{"compound": "4H-carborundum", "system": "complex formed by a C vacancy defect and Al at the Si position, 4H polytype, charge state -2, point group Cs", "method": "r2SCAN meta-GGA", "⟨d(Al–C)⟩ over 3 C neighbors of the defect Al [angstrom]": 2.067, "total spin moment m_spin [Bohr magnetons]": 1}